First-principles data

Task: estimate the r2SCAN result for the Co_P defect in wurtzite-derived Zn2PN3 (on 1 of 6 sublattice sites).
Answer: theoretical gap between filled and empty levels 0.615 eV

Q: What does r2SCAN give for the V_Ga^× defect in BiGa2SbO8 (Cmmm) (48 atoms per supercell)?
A: The theoretical gap between filled and empty levels is 0.097 eV.